| formula | symmetry | system | functional | remark | result |
|---|---|---|---|---|---|
| Ta7W | C2/m | +6.75% shear strain between [010] and [001] | EAM (force field) | - | energy relative to the unstrained cell 23.34 meV/atom; shear stress 6.302 GPa |
| orthorhombic MoKCsOF5 | Imm2 | biaxial ε∥ = -2%, (010) plane | SevenNet-l3i5 (machine-learned potential) | - | energy relative to the unstrained cell 0.577 meV/atom; mean in-plane stress, positive in tension -0.227 GPa |
| tetragonal LuB2C2 | P4/mbm | [110]–[001] shear strain: +1.5% | PET-MAD-S 1.6 (machine-learned potential) | - | energy relative to the unstrained cell 0.452 meV/atom; shear stress 0.988 GPa |
| orthorhombic CaSc2O4 (calcium scandate) | Pnma | under uniaxial strain of +4.5% in the [010] direction, other dimensions fixed | PET-OMAD-S (machine-learned potential) | - | energy relative to the unstrained cell 22.29 meV/atom; uniaxial stress, positive in tension 13.14 GPa |
| trigonal Mg4S2SeTe | P3m1 | (0001) in-plane biaxial strain of +2%, no out-of-plane cell relaxation | MACE-MPA-0 (machine-learned potential) | - | energy relative to the unstrained cell 6.663 meV/atom; mean in-plane stress, positive in tension 1.921 GPa |
| hexagonal ScP (scandium phosphide) | P-6m2 | +1.5% [11-20] uniaxial strain | CHGNet 0.3.0 (machine-learned potential) | - | energy relative to the unstrained cell 1.233 meV/atom; uniaxial stress, positive in tension 1.310 GPa |
| La4Pd3Rh | P-1 | +2% biaxial strain in the (001) plane | MACE-MPA-0 (machine-learned potential) | - | energy relative to the unstrained cell 4.516 meV/atom; mean in-plane stress, positive in tension 1.412 GPa |
| rhombohedral As2O3 (arsenic trioxide) | R3m | -2% [1-100] uniaxial strain | PET-OMat-S+D3(BJ) (machine-learned potential) | doubtful: it relaxed to a cell whose proportions differ from the given one's by over 8% | energy relative to the unstrained cell 2.450 meV/atom; uniaxial stress, positive in tension -2.167 GPa |
| GeSe2 | I-42d | -0.5% biaxial strain in the (110) plane | GGA-PBEsol | - | energy relative to the unstrained cell 0.150 meV/atom; mean in-plane stress, positive in tension -0.180 GPa |
| orthorhombic SnGa2MgN4 | Pmm2 | -2.4% [010] uniaxial strain | GGA-PBEsol | - | energy relative to the unstrained cell 4.889 meV/atom; uniaxial stress, positive in tension -5.155 GPa |
| orthorhombic Sn3Pb3Cd2S8 | Pmm2 | under uniaxial strain of +1.5% in the [100] direction, other dimensions fixed | GGA-PBEsol | - | energy relative to the unstrained cell 1.369 meV/atom; uniaxial stress, positive in tension 1.435 GPa |
| Sn2PtSe6 | C2/m | +2% biaxial strain in the (001) plane | r2SCAN+rVV10 | - | energy relative to the unstrained cell 4.107 meV/atom; mean in-plane stress, positive in tension 1.314 GPa |
| SrCuO6I | P-31c | -1% biaxial strain in the (0001) plane | PET-OMat-S (machine-learned potential) | - | energy relative to the unstrained cell 1.814 meV/atom; mean in-plane stress, positive in tension -2.091 GPa |
| tetragonal Al4NiCo2Ru | P4/mmm | (100) in-plane biaxial strain of +2.4%, no out-of-plane cell relaxation | r2SCAN meta-GGA | doubtful | energy relative to the unstrained cell 17.89 meV/atom; mean in-plane stress, positive in tension 9.293 GPa |
| monoclinic Nb2GaAlO8 | Cm | +1% [001] uniaxial strain | GGA-PBEsol | - | energy relative to the unstrained cell 0.795 meV/atom; uniaxial stress, positive in tension 2.208 GPa |
| Ga5Al3P8 | Amm2 | -3% uniaxial strain along [001], other dimensions held | r2SCAN meta-GGA | - | energy relative to the unstrained cell 8.438 meV/atom; uniaxial stress, positive in tension -4.352 GPa |
| RuAl2 | I4/mmm | -0.75% biaxial strain in the (100) plane | SCAN | - | energy relative to the unstrained cell 1.484 meV/atom; mean in-plane stress, positive in tension -2.777 GPa |
| Si2CGe | Cmm2 | +3% uniaxial strain along [001], other dimensions held | MACE-MPA-0 (machine-learned potential) | - | energy relative to the unstrained cell 5.380 meV/atom; uniaxial stress, positive in tension 3.616 GPa |
| β-TeO2 | Pbca | -4.5% biaxial strain in the (001) plane | rev-vdW-DF2 | doubtful: two programs disagree under rev-vdW-DF2 | energy relative to the unstrained cell 16.91 meV/atom |
| Ag5Al4 | P-1 | +1.5% uniaxial strain along [001], other dimensions held | SevenNet-0 (machine-learned potential) | - | energy relative to the unstrained cell 1.314 meV/atom; uniaxial stress, positive in tension 1.613 GPa |
| foordite (tin niobate) | - | biaxial ε∥ = +4.5%, (001) plane | GGA-PBEsol | - | energy relative to the unstrained cell 31.24 meV/atom; mean in-plane stress, positive in tension 8.389 GPa |
| rhombohedral BeNaKGeCl6 | R3 | biaxial ε∥ = +2%, (0001) plane | r2SCAN meta-GGA | - | energy relative to the unstrained cell 1.212 meV/atom; mean in-plane stress, positive in tension 0.369 GPa |
| GeSi5 | P3m1 | -1.2% uniaxial strain along [11-20] | Tersoff (force field) | - | energy relative to the unstrained cell 1.299 meV/atom; uniaxial stress, positive in tension -1.684 GPa |
| monoclinic GaIn5N2As4 | Cm | biaxial ε∥ = -2%, (010) plane | GAM | - | energy relative to the unstrained cell 6.573 meV/atom; mean in-plane stress, positive in tension -2.055 GPa |
| trigonal Sn5Ge10Pb | P3m1 | biaxial ε∥ = -2%, (0001) plane | PET-OMat-S (machine-learned potential) | - | energy relative to the unstrained cell 7.295 meV/atom; mean in-plane stress, positive in tension -2.032 GPa |
| monoclinic SnAgFrCl2F4 | C2 | biaxial ε∥ = -0.8%, (001) plane | r2SCAN+rVV10 | - | energy relative to the unstrained cell 0.293 meV/atom; mean in-plane stress, positive in tension -0.235 GPa |
| SrAg2SnS3Se | P1 | -0.75% uniaxial strain along [010] | optPBE-vdW | - | energy relative to the unstrained cell 0.148 meV/atom; uniaxial stress, positive in tension -0.206 GPa |
| trigonal Al4Ga2P5As | P3m1 | biaxial ε∥ = -4.5%, (0001) plane | GFN1-xTB (tight binding) | - | energy relative to the unstrained cell 45.56 meV/atom; mean in-plane stress, positive in tension -8.128 GPa |
| tetragonal SnCd2La5 | I4/mcm | biaxial ε∥ = -2.4%, (001) plane | PET-OMat-S (machine-learned potential) | - | energy relative to the unstrained cell 4.370 meV/atom; mean in-plane stress, positive in tension -0.879 GPa |
| hexagonal GaAu2Mg | P63/mmc | (11-20) in-plane biaxial strain of +1.5%, no out-of-plane cell relaxation | PET-OMat-S (machine-learned potential) | - | energy relative to the unstrained cell 4.961 meV/atom; mean in-plane stress, positive in tension 2.722 GPa |
| rhombohedral GaIn3Se3S | R3m | [11-20]–[0001] shear strain: +3.6% | SevenNet-l3i5+D3(BJ) (machine-learned potential) | - | energy relative to the unstrained cell 0.787 meV/atom; shear stress 0.248 GPa |
| tetragonal ordered LuSe0.8S0.2 | I4/mmm | biaxial ε∥ = -2%, (001) plane | r2SCAN meta-GGA | doubtful | energy relative to the unstrained cell 11.38 meV/atom |